* KSn2Cl5 (I4/mcm): r2SCAN+rVV10 bulk modulus divided by modulus of rigidity 1.63, compressional wave velocity 3.06 km/s, S-wave velocity VS 1.78 km/s, mean sound speed 1.98 km/s, Debye temperature TD 196 K, glass limit of κ_lat 0.41 W m⁻¹ K⁻¹
* SrCu3Ga2 (Cmcm, #63): DFT (r2SCAN) (remark: metallic, and in good metals electrons carry most of the heat) bulk modulus divided by modulus of rigidity 2.21, compressional wave velocity 4.33 km/s, S-wave velocity VS 2.30 km/s, mean sound speed 2.57 km/s, Debye temperature TD 294 K, glass limit of κ_lat 0.74 W m⁻¹ K⁻¹
* magnesium tetraphosphide (P21/c, #14): DFT (r2SCAN) bulk modulus divided by modulus of rigidity 1.52, compressional wave velocity 6.92 km/s, S-wave velocity VS 4.10 km/s, mean sound speed 4.54 km/s, Debye temperature TD 500 K, glass limit of κ_lat 1.2 W m⁻¹ K⁻¹
* SrIr4Sn6 (I-42m, #121): DFT (r2SCAN) (remark: metallic, and in good metals electrons carry most of the heat) bulk modulus divided by modulus of rigidity 2.12, compressional wave velocity 4.39 km/s, S-wave velocity VS 2.36 km/s, mean sound speed 2.64 km/s, Debye temperature TD 281 K, glass limit of κ_lat 0.65 W m⁻¹ K⁻¹